Simulation summary

We ran PBE+D3(BJ) on an atomically thin sheet of rhombohedral BiSbSe₂Te (#160) (3 layers) and found that its cleavage energy Ecl is 0.4 J/m².

We ran SevenNet-l3i5 (machine-learned potential) on orthorhombic PtPdGeSi (#31) and found that its isotropic shear modulus μ (Hill approximation) is 29.17 GPa and its Hill-averaged Young's modulus is 81.64 GPa.

When monoclinic InGa₃PAs₃ (#6) is calculated with LDA, the volume is 23 Å3/atom.

We ran PBEsol on the (110) surface of cubic BAs (F-43m) (5.1 Å film) and found that its γ_surf is 1.7 J/m².